Calculated properties

According to HSE06, ZrO2 (polar orthorhombic, No. 29) doped with V on 6.25% of cation sites and N on 3.12% of anion sites (no applied stress, random alloy modelled by one Zr30V2O62N2 SQS, single-domain, axis convention: 1 the longest axis, 3 parallel to P on the fluorite-referenced branch) (remark: not checked against measurements) has a C44 of 82 GPa, a C55 of 64 GPa and a C66 of 105 GPa.
At the HSE06-D3(BJ)//r²SCAN+rVV10 level, the reaction Si-H* + AlEt3 → Si-Et* + AlHEt2 (ligand's swap with surface hydrogen) on Si(100)-(2×1), with one H on each dimer atom (1.18 nm² cell) (remark: its k-points omit Γ, so the gap may be too wide) shows a theoretical thin-slab E_g including surface states prior to reaction of 2.12 eV, a highest occupied level of the slab relative to the vacuum level before the reaction of -5.50 eV, a vacuum-aligned lowest empty level of the slab before the surface reaction of -3.38 eV, a theoretical thin-slab band gap including surface states at the transition state of 2.08 eV, a theoretical post-reaction bandgap of the thin slab with surface states included and any volatile product desorbed of 2.11 eV and an E_HOMO (slab, vs. vacuum, after reaction, any gas product removed) of -5.30 eV.
According to r2SCAN, an O atom (bonded to 4 Zn; 2.89 Å from the defect) at an O vacancy holding two H (charge +2; as one H on metal and a hydroxyl; the missing O was bonded to 1 Ga and 3 Zn; nearest metals Zn at 1.7 Å, Zn at 2.0 Å, Zn at 2.9 Å, Ga at 3.0 Å and Zn at 3.1 Å) in amorphous oxide of Ga and Zn in the atomic ratio 1:2 (remark: such values missed their lab check; a learned potential made the glass; includes a lasting rearrangement of the glass) has a ¹⁷O quadrupolar coupling constant C_Q of 2.13 MHz and a quadrupolar asymmetry of 0.55.
At the HSE06 level, the Mn_Ga-N_i associate in GaN (gallium(III) nitride) (charge 0, spin 5/2, about C1 symmetry, nucleus: Ga with 4 N at 1.85 to 1.92 Å, 3.62 Å from the atom with the most spin) (remark: a state with opposed spins is lower; not HSE06's ground state; the isotropic part lacks core polarization) shows a smallest-magnitude principal value of the ⁶⁹Ga hyperfine tensor of -20.3 MHz, a middle principal value of A(⁶⁹Ga) by magnitude of -20.7 MHz and a largest-magnitude principal value of the ⁶⁹Ga hyperfine tensor of -25.2 MHz.
At the LAK with a full core hole on r²SCAN geometries level, an O atom (neighbours Zn at 1.95 Å (which has 4 O), Zn at 1.96 Å (4 O), Zn at 2.01 Å (4 O), Zn at 2.07 Å (4 O)) in amorphous oxide of Ga and Zn in the atomic ratio 1:5 (non-defective cell, melt-quench realization 6, spectrum broadened by 1 eV, photon energies calibrated using the experimental ZnO peak) (remark: not checked against measurements; a learned potential made the glass) shows a peak absorption cross section at the oxygen K edge (1st peak out of 4) of 0.97 Mb, an oxygen K-edge photoabsorption cross section at peak 2 of 4 of 0.80 Mb, a σ_peak (O K-edge XAS, peak 3 of 4) of 0.59 Mb and a σ_abs at the 4th of 4 O K-edge maxima of 0.38 Mb.
According to r²SCAN ΔSCF on r²SCAN+rVV10 geometries, a Cl atom (bonded to Ga, and to Si of the surface) of intact adsorbed GaCl3 on bare NiSi(010), in the setting Pnma, whose b is the shortest axis (coverage 0.89 per nm²) (remark: its lab check passed, but had no case like this; the thin slab distorts; the surface is metastable, as it has a lower form; partly dissociated, with a bond stretched by over 18%; at best metastable, as a reacted form is lower) has a Cl 2p3/2 core-level binding energy relative to E_F (calibrated against one experimental peak) of 199.15 eV.
According to RPBE on rescaled r²SCAN geometries, a freestanding 0.49 nm (0001) film of trigonal Ta2N (ditantalum nitride) (P-3m1) (slab of 3 atomic planes cleaved to leave Ta 1.26 Å above the underlying N plane on each face, conduction along [1-100] at 300 K) (remark: not checked against measurements) has a ballistic conductance per unit width of 5.71 G₀/nm, a Sharvin conductance per unit cross section G_Sh/A of 0.896 ×10¹⁵ S/m², a ballistic conductance per unit area normalised by its bulk value of 1.31 and a conductivity relative to bulk at the same constant relaxation time of 1.24.
According to rev-vdW-DF2, the band of the scissor of NH2 bonded to Si (3 modes per cell) at the reacting site before the step N-H* + Hf(NMe2)4 → N-Hf(NMe2)3* + HNMe2 on NH2/NH-terminated amorphous Si3N4 (4.3 NH2/nm², 4.3 NH/nm²) (A_cell = 1.2 nm²) (remark: not checked against measurements; one small patch, and a learned potential made the glass) has an IR band intensity per simulation cell (electric field along the surface normal) of 64 km/mol.
At the rev-vdW-DF2 on r²SCAN+rVV10 geometries level, the reaction Mg-O + H2 → Mg-H + H-O of one molecule with one Mg-O bond in MgSiO3 with an amorphous structure (averaged over 3 representative bonds) (remark: barely checked against measurements; a learned potential made the glass; probably about 0.2 eV too low, to judge by coupled cluster on molecules; the search is unsure in glasses with a metal; many such bonds gave no path; at some sites the attacked bond doesn't fully break; at some sites a higher saddle may lie on the way) shows a ΔE‡ (relative to the separated gas molecule and glass) of 2.31 eV.
At the r²SCAN+rVV10 level, a wurtzite Zn0.67Mg0.33O(0001) capacitor with B-terminated ZrB2(0001) electrodes under short-circuit boundary conditions (8 cation planes thick, ordered alloy with zigzag chains of the rarer cation, AlB2-type ZrB2 strained to fit the film, abrupt single-domain model, at the interface that the polarization points toward) (remark: not checked against measurements) shows a d_int (last cation plane of the film to first plane of the electrode) of 2.25 Å, an out-of-plane buckling of the electrode's atomic layer adjacent to the film of 0.06 Å, a QTAIM charge per unit area on the closer half of the electrode of -3.01 e/nm², a Bader atomic charge averaged over the film's outermost O atoms of -1.40 e and a maximum height of the film's O atoms above its outermost cation plane of -0.69 Å.
According to G0W0@r²SCAN + r²SCAN relaxation energies, a P_Be center in alpha-beryllia (remark: an unsure finite-size correction; the host's gap may be too narrow; not converged with the cell's size; not checked against measurements) has a transition level (-3/-5) above E_v of 9.90 eV.
At the HSE06 level, a Fe_i center in LiNbO3-type lithium tantalate (remark: a lower state may be missing; a charge may not be stable; the carriers may be the host's own; this method missed its lab check) shows a maximum stable charge state of 6 e.
According to r²SCAN+rVV10, perovskite (BaTiO3)_8 containing 1 substitutional C at Ti positions (equilibrium R3m lattice, pseudocubic axes a, b, c from shortest to longest) (remark: not checked against measurements; functionals give different forms of the perovskite cell; includes local shifts around the defects) has a site-averaged Ti polar displacement δ_a of 0.122 Å, an average polar displacement of Ti along b of 0.122 Å and an average polar shift of Ti in the c direction of 0.122 Å.
At the PBEsol on r²SCAN geometries level, Au on V's site in VN (P-6m2) (remark: not checked against measurements) shows a solution energy of Au relative to bulk Au and bulk V of 7.47 eV.
According to B3LYP-D4/C-PCM, TS3 for Si–N bond cleavage in SiF3-N(CH3)2 (SiCN cluster model) by aqueous HF2⁻ (3 further explicit waters, etchant at 1 mol/L, associative path; at this point: Si-F forms) has a length of the Si–N bond to the leaving group of 1.939 Å, a magnitude of the imaginary vibrational frequency of 66 cm-1, a r(Si–F, forming) of 2.890 Å and an angle between the incoming and leaving groups at the reaction center of 68 degrees.
At the TASK on r²SCAN geometries level, Sn-doped GaN (P63mc, 1.39% of N sites substituted, 6.1×10²⁰ cm⁻³) (periodic charge-neutral doping, pristine r2SCAN lattice constants, SOC not included) (remark: not checked against measurements) shows a theoretical ε̄_p(maj) − E_V of the in-gap Sn p level, majority spin of 1.30 eV, a theoretical lower edge of the majority-spin Sn p in-gap level relative to the valence band maximum of 1.24 eV, a theoretical maximum energy of the majority-spin Sn p-derived gap states above the VBM of 1.37 eV, a degree of filling of the majority-spin tin p level in the forbidden gap of 100 % and a majority-spin Sn p gap-level weight on Sn of 34 %.
At the PBE0-D3(BJ)//ωB97X-D3(BJ) level, the reactant complex of the gas-phase protolysis Sc(Me-amd)Cp2 + HCl → ScCp2Cl + HMe-amd (singlet; HMe-amd: N,N'-dimethylacetamidine, Me-amd: N,N'-dimethylacetamidinate) (remark: not checked against measurements) shows a H(298 K) − ΣH(free reactants, 298 K) of -39.0 kJ mol⁻¹.
According to rev-vdW-DF2 on r²SCAN+rVV10 geometries, the reaction Si-O + H2 → Si-H + H-O of one molecule with one Si-O bond in normal-density amorphous SiO2 generated by bond switching (for one representative 1.61 Å Si–O bond, attacked Si coordinated by 4 O, leaving O by 2 Si, Si–O–Si angle 146°) (remark: the same calculation in r2SCAN+rVV10 missed its lab check on reaction energies; the glass is a bond-switching model) has an overall reaction energy from the free gas molecule and guest-free glass to the product (negative if downhill) of 1.59 eV.
At the RPBE//rev-vdW-DF2 level, atomic C adsorbed on Al-terminated γ-TiAl(110) precovered with 15.3 Al per nm² (lateral cell area: 1.37 nm²) (remark: the same calculation in rev-vdW-DF2 missed its lab check on clean surfaces) shows an energy of formation from CH4(g) and H2(g) of 1.74 eV and a change in adsorption energy relative to the clean surface (positive = weaker binding) of 0.10 eV.
At the RPBE on rescaled r²SCAN geometries level, a free-standing 0.77 nm diameter [10-10] nanowire of Re (P63/mmc) (15 atoms per repeat) (remark: this method missed its lab check on elements' work functions) shows an electron work function of 4.10 eV.
At the r2SCAN level, a Si3≡Si• dangling bond near the HfO2/Si(001) interface (0.7 Å into the Si from interface 2, the lower (001) face of Si against HfO2, total charge 0, reaction: Si-F + H2O → Si-OH + HF) (remark: one path at one site in one model; an end point may not be fully relaxed; more than one step, with one saddle converged; not checked against measurements) shows an E(TS) w.r.t. isolated passivated site (q = 0) + gas-phase H2O of 0.04 eV.
According to HSE06 on r²SCAN geometries, a Ga atom (bonded to 5 O; 2.61 Å from the defect) at an O vacancy (charge +2; the missing O was bonded to 1 In, 1 Ga and 1 Zn; nearest metals Zn at 2.3 Å, In at 2.4 Å, Ga at 2.6 Å, In at 3.0 Å and In at 3.2 Å) in amorphous 2:3:1 indium-gallium-zinc oxide (remark: such values missed their lab check; a learned potential made the glass; includes a lasting rearrangement of the glass) has a gallium-71 quadrupolar coupling C_Q of -16.3 MHz.
At the RPBE//rev-vdW-DF2 level, the reaction ZrCpCl3* + H* → ZrCpCl2* + HCl* on Si-terminated ZrSi2(021) (axes c < a < b) (remark: this method puts whole depositions too far uphill) shows a reaction energy relative to isolated adsorbed species, without coadsorbate interactions of 1.03 eV.
At the r2SCAN level, P on Si's site near the interface of SiO2 on the polar faces of 4H-SiC (0.8 Å into the 4H-SiC from interface 1, the Si face, (0001), of 4H-SiC against SiO2) (remark: one site in one model; the same calculation in HSE06 missed its lab check) shows a trap energy E_T − E_V for the +1/-1 transition, with E_V of 4H-SiC of 2.33 eV.